First-principles data

According to r²SCAN, AlIn3Sb4 (Pm, No. 6) has a mean electron mass of 0.03 m_e.